Calculated properties

Q: What does r²SCAN give for Sc5SbAs3S [Imm2]?
A: The ρ_calc is 4.755 g/cm^3, the mean nearest-neighbour (NN) spacing is 2.716 Å, the a-axis length is 3.890 Å, the b-axis length is 5.540 Å, the lattice parameter c is 19.55 Å and the mean As–neighbor distance (6 nearest neighbors) is 2.737 Å.

Task: estimate the r²SCAN result for monoclinic K3RbAuBr2Cl [Pm].
Answer: ρ_calc 3.392 g/cm^3, mean nearest-neighbour (NN) spacing 3.262 Å, a-axis length 8.118 Å, b-axis length 4.666 Å, lattice parameter c 8.151 Å and angle between the a and c axes of the conventional cell 109.4 °

Task: estimate the PBEsol result for triclinic ordered Cd0.25Zn0.125Hg0.625S0.75Se0.25 [P1].
Answer: ρ_calc 6.751 g/cm^3, mean nearest-neighbour (NN) spacing 2.489 Å, a-axis length 7.960 Å, b-axis length 7.960 Å, lattice parameter c 8.286 Å and mean Zn–neighbor distance (4 nearest neighbors) 2.375 Å

Task: estimate the r²SCAN result for cubic ordered Mg1.75Cd0.25Si [P-43m].
Answer: ρ_calc 2.585 g/cm^3, mean nearest-neighbour (NN) spacing 2.733 Å, a-axis length 6.331 Å, mean Mg–neighbor distance (4 nearest neighbors) 2.738 Å and mean Cd–neighbor distance (4 nearest neighbors) 2.767 Å

Task: estimate the r²SCAN result for rhombohedral BaPbTa15O32 [R3].
Answer: ρ_calc 9.493 g/cm^3, mean nearest-neighbour (NN) spacing 1.996 Å, a-axis length 7.799 Å, lattice parameter c 35.57 Å, mean Ba–neighbor distance (12 nearest neighbors) 3.031 Å and mean Pb–neighbor distance (12 nearest neighbors) 3.069 Å

Q: What does HSE06 give for Lu6IrO12 [R-3]?
A: The ρ_calc is 9.767 g/cm^3, the mean nearest-neighbour (NN) spacing is 2.065 Å, the a-axis length is 9.610 Å, the lattice parameter c is 9.144 Å and the mean Lu–neighbor distance (6 nearest neighbors) is 2.248 Å.

Task: estimate the r²SCAN result for monoclinic InGa4PN3Sb [Cm].
Answer: ρ_calc 5.881 g/cm^3, mean nearest-neighbour (NN) spacing 2.103 Å, a-axis length 20.20 Å, b-axis length 3.273 Å, lattice parameter c 5.169 Å and angle between the a and c axes of the conventional cell 103.5 °

Task: estimate the r²SCAN result for monoclinic Ag6Cu3AlIn2 [C2/m].
Answer: ρ_calc 9.276 g/cm^3, mean nearest-neighbour (NN) spacing 2.762 Å, a-axis length 9.962 Å, b-axis length 5.676 Å, lattice parameter c 6.932 Å and angle between the a and c axes of the conventional cell 91.04 °

Task: estimate the r²SCAN result for hexagonal Ru6GaGe [P-6m2].
Answer: ρ_calc 11.33 g/cm^3, mean nearest-neighbour (NN) spacing 2.639 Å, a-axis length 5.439 Å, lattice parameter c 4.283 Å, mean Ge–neighbor distance (12 nearest neighbors) 2.682 Å and mean Ga–neighbor distance (12 nearest neighbors) 2.677 Å

Q: What does HSE06 give for monoclinic GaSiGe2C3N [Pm]?
A: The ρ_calc is 5.369 g/cm^3, the mean nearest-neighbour (NN) spacing is 1.910 Å, the a-axis length is 5.205 Å, the b-axis length is 3.173 Å, the lattice parameter c is 5.488 Å and the angle between the a and c axes of the conventional cell is 90.18 °.

Q: What does HSE06 give for BaCaSr2Zn2Bi4 [Cm]?
A: The ρ_calc is 6.409 g/cm^3, the mean nearest-neighbour (NN) spacing is 3.047 Å, the a-axis length is 17.81 Å, the b-axis length is 4.782 Å, the lattice parameter c is 8.044 Å and the angle between the a and c axes of the conventional cell is 93.35 °.

Q: What does r²SCAN give for monoclinic Al2SeSTe [Cc]?
A: The ρ_calc is 3.567 g/cm^3, the mean nearest-neighbour (NN) spacing is 2.371 Å, the a-axis length is 10.22 Å, the b-axis length is 10.17 Å, the lattice parameter c is 7.194 Å and the angle between the a and c axes of the conventional cell is 133.2 °.

Q: What does r²SCAN give for monoclinic Fe5Co3NiPd [Cm]?
A: The ρ_calc is 8.642 g/cm^3, the mean nearest-neighbour (NN) spacing is 2.439 Å, the a-axis length is 12.20 Å, the b-axis length is 4.058 Å, the lattice parameter c is 5.010 Å and the angle between the a and c axes of the conventional cell is 105.7 °.

Q: What does r²SCAN give for tetragonal CrMo5Ge2 [P-4m2]?
A: The ρ_calc is 9.642 g/cm^3, the mean nearest-neighbour (NN) spacing is 2.496 Å, the a-axis length is 4.911 Å, the lattice parameter c is 4.835 Å, the mean Cr–neighbor distance (14 nearest neighbors) is 2.837 Å and the mean Mo–neighbor distance (14 nearest neighbors) is 2.839 Å.

Task: estimate the r²SCAN result for orthorhombic NiPdZn10 [Imm2].
Answer: ρ_calc 8.401 g/cm^3, mean nearest-neighbour (NN) spacing 2.599 Å, a-axis length 8.143 Å, b-axis length 8.517 Å, lattice parameter c 4.667 Å and mean Pd–neighbor distance (12 nearest neighbors) 2.693 Å

Q: What does PBEsol give for Fe4Pt4Pd2Mn5Ni [P2/m] (remark: not the ground state)?
A: The ρ_calc is 12.16 g/cm^3, the mean nearest-neighbour (NN) spacing is 2.615 Å, the a-axis length is 5.342 Å, the b-axis length is 7.404 Å, the lattice parameter c is 5.350 Å and the angle between the a and c axes of the conventional cell is 90.94 °.

Q: What does r²SCAN give for monoclinic Pb2HgSnTe3Se [Pm]?
A: The ρ_calc is 7.513 g/cm^3, the mean nearest-neighbour (NN) spacing is 2.890 Å, the a-axis length is 7.720 Å, the b-axis length is 4.541 Å, the lattice parameter c is 7.758 Å and the angle between the a and c axes of the conventional cell is 103.7 °.

Task: estimate the HSE06 result for monoclinic ordered In0.375Ga0.625P0.5As0.5 [Cm].
Answer: ρ_calc 4.912 g/cm^3, mean nearest-neighbour (NN) spacing 2.441 Å, a-axis length 13.34 Å, b-axis length 8.058 Å, lattice parameter c 9.685 Å and angle between the a and c axes of the conventional cell 133.5 °

Task: estimate the r2SCAN+D3(BJ) result for PtSeS [P3m1].
Answer: ρ_calc 8.626 g/cm^3, mean nearest-neighbour (NN) spacing 2.441 Å, mean Se–neighbor distance (3 nearest neighbors) 2.484 Å and mean S–neighbor distance (3 nearest neighbors) 2.419 Å

Q: What does r²SCAN give for Hf3PdNiCuAl3 [P-6]?
A: The ρ_calc is 9.583 g/cm^3, the mean nearest-neighbour (NN) spacing is 2.583 Å, the a-axis length is 6.589 Å, the lattice parameter c is 3.895 Å and the mean Hf–neighbor distance (11 nearest neighbors) is 2.917 Å.

Task: estimate the r²SCAN result for monoclinic WPd2Au2 [Cm].
Answer: ρ_calc 16.58 g/cm^3, mean nearest-neighbour (NN) spacing 2.725 Å, a-axis length 9.013 Å, b-axis length 3.884 Å, lattice parameter c 6.375 Å and angle between the a and c axes of the conventional cell 134.8 °

Task: estimate the r2SCAN+D3(BJ) result for monoclinic Mg2SeIBr [C2/m].
Answer: ρ_calc 4.237 g/cm^3, mean nearest-neighbour (NN) spacing 2.722 Å, a-axis length 20.52 Å, b-axis length 3.932 Å, lattice parameter c 6.764 Å and angle between the a and c axes of the conventional cell 106.2 °

Task: estimate the HSE06 result for Ba6SiGeO2 [I-42m].
Answer: ρ_calc 5.155 g/cm^3, mean nearest-neighbour (NN) spacing 2.855 Å, a-axis length 7.567 Å, lattice parameter c 10.76 Å, mean Ge–neighbor distance (8 nearest neighbors) 3.613 Å and mean Si–neighbor distance (8 nearest neighbors) 3.605 Å

Task: estimate the HSE06 result for Mg2SnO4 [Cmc21].
Answer: ρ_calc 5.150 g/cm^3, mean nearest-neighbour (NN) spacing 2.050 Å, a-axis length 3.000 Å, b-axis length 9.905 Å, lattice parameter c 10.04 Å and mean Sn–neighbor distance (6 nearest neighbors) 2.073 Å
When Mg2SnO4 (Fd-3m) is measured, the density is 4.74 g/cm³.

Q: What does r²SCAN give for monoclinic Ti6SiC2N2 [C2/m]?
A: The ρ_calc is 4.651 g/cm^3, the mean nearest-neighbour (NN) spacing is 2.115 Å, the a-axis length is 5.364 Å, the b-axis length is 9.672 Å, the lattice parameter c is 5.383 Å and the angle between the a and c axes of the conventional cell is 110.1 °.

Task: estimate the r²SCAN result for cubic Ta3SiGe4 [P-43m].
Answer: ρ_calc 7.412 g/cm^3, mean nearest-neighbour (NN) spacing 2.457 Å, a-axis length 5.779 Å, mean Si–neighbor distance (4 nearest neighbors) 2.411 Å and mean Ta–neighbor distance (4 nearest neighbors) 2.534 Å

Q: What does PBEsol give for monoclinic Ba2SrEuPd4Zn4 [C2/m]?
A: The ρ_calc is 7.011 g/cm^3, the mean nearest-neighbour (NN) spacing is 2.785 Å, the a-axis length is 18.50 Å, the b-axis length is 4.403 Å, the lattice parameter c is 7.681 Å and the angle between the a and c axes of the conventional cell is 114.5 °.

Q: What does r2SCAN+rVV10 give for Ca3PbMo2O10 [Pmm2]?
A: The ρ_calc is 4.234 g/cm^3, the mean nearest-neighbour (NN) spacing is 1.956 Å, the a-axis length is 5.719 Å, the b-axis length is 5.856 Å, the mean Pb–neighbor distance (4 nearest neighbors) is 2.385 Å and the mean Ca–neighbor distance (4 nearest neighbors) is 2.293 Å.

Q: What does rev-vdW-DF2 give for Bi8SeS5Te6 [Pm]?
A: The ρ_calc is 7.305 g/cm^3, the mean nearest-neighbour (NN) spacing is 2.974 Å, the a-axis length is 7.322 Å, the b-axis length is 4.227 Å, the lattice parameter c is 19.81 Å and the angle between the a and c axes of the conventional cell is 97.13 °.

Task: estimate the r2SCAN+D3(BJ) result for monoclinic ordered HfSe0.25S0.75Te [Cm].
Answer: ρ_calc 7.168 g/cm^3, mean nearest-neighbour (NN) spacing 2.656 Å, a-axis length 13.10 Å, b-axis length 7.572 Å, lattice parameter c 8.816 Å and angle between the a and c axes of the conventional cell 132.2 °

Task: estimate the r²SCAN result for Bi4Se4I3Cl [Pm].
Answer: ρ_calc 6.369 g/cm^3, mean nearest-neighbour (NN) spacing 2.862 Å, a-axis length 8.825 Å, b-axis length 4.213 Å, lattice parameter c 11.00 Å and angle between the a and c axes of the conventional cell 91.91 °

Q: What does r²SCAN give for tetragonal Ir10NiPd [I4/mmm]?
A: The ρ_calc is 20.52 g/cm^3, the mean nearest-neighbour (NN) spacing is 2.696 Å, the a-axis length is 3.844 Å, the lattice parameter c is 22.86 Å, the mean Ni–neighbor distance (12 nearest neighbors) is 2.703 Å and the mean Pd–neighbor distance (12 nearest neighbors) is 2.703 Å.